{"formula": "CaMgAuIn", "sg": "C2/m", "case": "(110) surface, 12.4 Å film", "xc": "DFT-PBEsol", "surface energy per unit area [J m⁻²]": 1.02}
{"formula": "Zr4C3P", "sg": "R-3m", "case": "(11-20) surface, 8.4 Å film", "xc": "DFT-r2SCAN", "average nearest-neighbor distance [Å]": 2.289, "vertical distance between the film's topmost and bottommost nuclei [Å]": 7.702, "min. internuclear distance [Å]": 2.169}